Compound	Space group	System	Theory	Result
Nb<sub>3</sub>WAl<sub>2</sub>C<sub>2</sub>	P3m1, no. 156	neutral aluminum vacancy (VAl) (next to 6 Al and 6 Nb), 32-atom cell	r²SCAN	density of states within about 0.4 eV of the Fermi energy 0.436 states/eV per atom
CaPtGe (10-10)	P-62m, no. 189	18.2 Å film	vdW-DF2	calculated band-gap energy 0.00 eV